{"formula": "Sc3InN4", "sg": "Cmmm", "xc": "DFT (LDA)", "atomic volume [Å3/atom]": 11.2}